Calculated properties

formula	symmetry	case	theory	remark	result
antiparallel vdW heterojunction of 1L MgCl$_2$ on 1L HfS$_2$ during interlayer slip from AbC-AcB to AbC-BaC	-	registry given bottom first, anions in caps, strained to a shared lattice constant a	DFT (LDA)	not checked against measurements	unit cell length a 3.563 Å; shift in the vacuum electrostatic potential step, Δ(V$_{above}$ − V$_{below}$) -35.9 mV; magnitude of ΔP_2D/2 on switching (out-of-plane dipole per unit area) 0.159 pC/m; ΔE$_{slide}$ out of the AbC AcB stacking configuration 15.53 meV per unit cell; interlayer sliding barrier per area (AbC AcB start) 1.413 meV/Å^2; ΔE$_{slide}$ out of the AbC BaC stacking configuration 5.13 meV per unit cell
SiC	F-43m	S on Si's site at the intrinsic stacking fault on (111), charge 0	r2SCAN (VASP)	-	relaxation volume at a bulk-like site far from the fault plane 1.6 Å3
aqueous conversion of [Hf(C4H5NO4)(OH)2(H2O)3] (dodecahedral, singlet, ligand bound by 1 amine N and 2 carboxyl O) to [Hf(C4H5NO4)(OH)2(H2O)2] (pentagonal bipyramidal, singlet, ligand bound by 1 amine N and 2 carboxyl O)	-	balanced by liquid water; ligand, in any protonation state: iminodiacetate	ωB97M-V/SMD//B3LYP-D4 with no outer waters	not checked against measurements	ΔG° at 25 °C -19.5 kJ mol⁻¹
SiH2CH3 adsorbed on Si-terminated C54-TiSi2(111) precovered with 3.9 (Cp) per nm²	-	1.82 nm² cell	rev-vdW-DF2	the layer has a lower arrangement that the search missed	nearest-neighbor distance from adsorbate Si to surface Si 2.30 Å; d$_{min}$(Si–Ti), adsorbate Si to surface Ti 2.93 Å; d$_{min}$(H–Ti), adsorbate H to surface Ti 1.98 Å; d(C–H) in the adsorbate 1.10 Å; d(C–Si) in the adsorbate 1.89 Å; longest Si–H bond in the adsorbed species 1.57 Å
wurtzite gallium mononitride	P6$_3$mc, hexagonal	Rh-on-Ga substitution (RhGa), charge -1, spin 3/2, about C3v symmetry, nucleus: Ga with 4 N at 1.95 to 1.97 Å, 5.16 Å from the atom with the most spin	DD-PBE0 on HSE06 geometries	-	C$_Q$(⁶⁹Ga) 6.96 MHz; spin density integrated over the atom's Voronoi cell 0.002 electrons
Si0.5Ge0.5(100), with OH on each dimer's Si and H on its Ge, on alternate sides of the row	-	N atom (in F2N; bonded to 2 F, and to Ge of the surface) of reacted NF3 (split into F2N (on Ge) and F (on Si)), coverage 0.82 per nm²	PBEsol ΔSCF on r2SCAN+rVV10 geometries	one random arrangement of the alloy; other products may be lower; less sure, as electrons probably drifted into a level that the hole pulls down	N 1s binding energy (referenced to the vacuum level of the adsorbate-free surface, calibrated to one measured line) 406.27 eV
Cr in place of Hf at the 180° domain wall on (010) in polar orthorhombic (Pca21) Hf0.5Zr0.5O2	-	with the tetragonal pattern reversed and the polar layers in register, which is locally Pbca, cations ordered in planes that alternate along c, charge -1, defect at (0, 0, 0) of the non-polar parent's cell, one defect per 53 Å² of wall, wall moving with oxygen crossing the cation plane	LDA on r2SCAN+rVV10 geometries	not checked against measurements	barrier to domain-wall motion in the defect-free reference, same wall area 0.766 eV
titanium trialuminide	I4/mmm, tetragonal	vacancy-mediated migration of W, starting from W_Al + V_Al, lowest-energy pair with W moved to the Ti site	optB86b-vdW on r2SCAN geometries	not checked against measurements; a lower, disordered structure isn't counted; an upper bound; activation energies built on it missed their lab check	in-plane migration barrier, (001) plane 1.37 eV; E$_m$ (3D), upper bound 2.02 eV; maximum saddle-point energy of the dopant-moving jumps, with the lowest dopant–vacancy pair as zero 1.31 eV